DFT results

Formula, Symmetry, Case, Method, Remark, Result
Nb5WMo4, P4/mmm, "(101) surface, 6.3 Å film", HSE06, -, calculated band gap 0.0 eV
Hf2Mo3Si, P6_3/mmc, -, PBEsol, -, density of states within about 0.4 eV of the Fermi level 0.696 states/eV per atom
Se4TaZr, P-3m1, "point defect Br_Se (next to 3 Ta), 1 out of 16", r²SCAN+SOC, -, density of states within about 0.4 eV of the Fermi level 0.311 states/eV per atom
CaGa4Ni, Pmma, -, HSE06, doubtful: it includes the strain energy of another functional's geometry, energy of formation -0.4 eV/atom
AlHf2N MAX phase, P6_3/mmc, "neutral point defect H_i, 32-atom supercell", HSE06, -, density of states within about 0.4 eV of the Fermi level 0.280 states/eV per atom
GaIn5Se6, P3m1, "point defect Si_In (site 2 of 5), 1 out of 20", r²SCAN+D3(BJ), -, lattice constant a 3.977 Å; lattice constant c 24.98 Å; mean distance from the doped site to its 4 nearest neighbours 2.424 Å; change in volume per atom -0.592 %
Ag5In2Sn, Pmmm, "neutral point defect V_Ag (site 2 of 4), 32-atom supercell", LDA, "doubtful: the k-mesh, or the interpolation on it, may be too coarse", density of states within about 0.4 eV of the Fermi level 0.336 states/eV per atom
BPSi2, I-42d, "(110) facet, 8.8 Å thick", HSE12s, "doubtful: the k-mesh, or the interpolation on it, may be too coarse", calculated band gap 0.0 eV
Al3AuNi4, P4/mmm, "point defect In_Al (site 1 of 3), 1 out of 12", r²SCAN+SOC, -, density of states within about 0.4 eV of the Fermi level 0.476 states/eV per atom
AuBaBiSe3, P2_1/m, "(001) facet, 9.1 Å thick", WC, -, electron affinity 3.9 eV
Ga4In2Se3Te3, Cm, "2D slab, 1 monolayer", r²SCAN+D3(BJ), -, mean distance to the nearest neighbour 2.551 Å; height between the outermost atoms 5.466 Å; lattice constant a 4.001 Å; lattice constant b 23.24 Å
Cu2ZnSnS4, I-42m, "V substituting for Cu, 1 in 8", PBEsol, doubtful: the cell isn't fully relaxed, net spin moment of the cell 1.417 μB; largest spin moment on one atom 1.283 μB
Al2Ga2IrPt3Zr4, Imm2, -, PBEsol, -, density of states within about 0.4 eV of the Fermi level 0.584 states/eV per atom
NNi2Ti6, C2/m, -, HSE06, doubtful: it includes the strain energy of another functional's geometry, energy of formation -0.6 eV/atom
C2CrFeNa6O14Si2, Pm, -, r2SCAN, not the ground state, net moment 0.3 μB/atom
L12 Ni3Si, -, "point defect Ir_Ni, 1 out of 24", HSE06, -, substitution energy 0.2 eV